First-principles data

| compound | space group | system | method | remark | defect formation energy [eV] |
|---|---|---|---|---|---|
| AlAu3Pd4 | I4/mmm | neutral missing Au atom (V_Au) (next to 4 Au and 8 Pd), 32-atom supercell, elemental reference states | OFR2 | doubtful: it includes the strain energy of another functional's geometry | 1.53 |
| Ga5PtSc3 | P-62m | neutral missing Sc atom (V_Sc), 27-atom supercell, elemental reference states | DFT-PBEsol | - | 3.40 |